Simulation summary

formula, space group, system, functional, result
Ti10Ge3Si3, P-62m, "Ga replacing Si, 1 in every 6 substituted", PBEsol, density of states N(E) averaged over approximately EF ± 0.4 eV 0.712 states/eV per atom
WMoS3Se, P2/m, -, r2SCAN+D3(BJ), direction-averaged hole mass mh (harmonic mean) 0.771 m_0
ZnCd7SeTe7, Pmm2, -, r2SCAN, mean separation ⟨d⟩ between cadmium and its 4 closest neighbors 2.818 Å
FePt3Au2, C2/m, -, PBEsol, magnetic moment 0.63 μB per atom